DFT results

Task: estimate the DFT-r2SCAN result for orthorhombic SrMg₂In₆ (Immm, no. 71).
Answer: interband ε2 (0.5 eV) 38, interband ε2 (0.75 eV) 27, interband ε2 (1 eV) 24, interband ε2 (1.25 eV) 30, interband ε2 (1.5 eV) 41 and interband ε2 (2 eV) 30

Q: What does DFT-HSE06 give for orthorhombic Sr₂Cu₂FeAlO₇ (Ima2, no. 46)?
A: The theoretical least direct gap is 3.57 eV.